DFT results

Formula & Space group & System & Method & Result \\
\hline
YAgS2 & No. 113 & - & hybrid DFT (HSE06) & atomic volume 22 Å³ per atom \\
Mg2SnHg3Se3Te3 & Cm & on the lattice of Mg2ZnHg3Se3Te3 & hybrid DFT (HSE06) & minimum optical phonon frequency ω_min at the Γ point (imaginary modes negative) 21.28 cm-1 \\